compound; system; functional; remark; E_t − E_v (0/-1), 4H-SiC [eV]
Si-site vacancy in the interface region of SiO₂ on a 4H-SiC(11̄00) substrate; 0.2 Å into the 4H-SiC from interface 2, at a site bonded to 3 C + 1 O; r2SCAN meta-GGA; "one site in one model; a metastable level in HSE06; the defect moves or rebonds away from this site; a broken-symmetry spin state; the same calculation in HSE06 missed its lab check"; 1.50